Calculated properties

When the (0001) face of hexagonal close-packed elemental lead (t<sub>film</sub> = 14.6 Å) is calculated with DFT-PBEsol, the DOS within ~0.2 eV of E<sub>F</sub> is 0.658 states/eV per atom.